Simulation summary

NiCo₅Fe₆ (space group Immm, No. 71) / MACE-MPA-0 (machine-learned potential) / polycrystalline shear modulus in the Voigt-Reuss-Hill approximation: 96.05 GPa / Young's modulus E in the Hill approximation: 248.6 GPa / ν_VRH: 0.294 / polycrystalline longitudinal sound velocity: 6.353 km s⁻¹ / transverse wave speed c_T in a polycrystalline solid: 3.430 km s⁻¹ / Debye temperature from elastic constants: 502.5 K
Bi₂CN₂O₂ (space group P6₃/mmc, No. 194) / MACE-MPA-0 (machine-learned potential) / polycrystalline shear modulus in the Voigt-Reuss-Hill approximation: 26.51 GPa / Young's modulus E in the Hill approximation: 73.56 GPa / elastic stiffness coefficient c11: 131.4 GPa / elastic stiffness coefficient c12: 74.77 GPa / elastic stiffness coefficient c13: 97.74 GPa / elastic stiffness coefficient c33: 232.9 GPa
B1 indium(III) nitride / PBEsol (remark: doubtful) / polycrystalline shear modulus in the Voigt-Reuss-Hill approximation: 104.8 GPa / ν_VRH: 0.255 / polycrystalline longitudinal sound velocity: 6.120 km s⁻¹ / transverse wave speed c_T in a polycrystalline solid: 3.509 km s⁻¹ / Debye temperature from elastic constants: 499.1 K; vs measured: InN (P63mc): Debye temperature 660 K (calorimetric, fit over narrow temperature range, heat capacity Debye fit)
NiPtCoRu₃ (space group P4mm, No. 99) / SevenNet-l3i5 (machine-learned potential) / polycrystalline shear modulus in the Voigt-Reuss-Hill approximation: 72.31 GPa / Young's modulus E in the Hill approximation: 196.6 GPa / elastic stiffness coefficient c11: 385.6 GPa / elastic stiffness coefficient c12: 190.7 GPa / elastic stiffness coefficient c13: 197.8 GPa / elastic stiffness coefficient c33: 233.5 GPa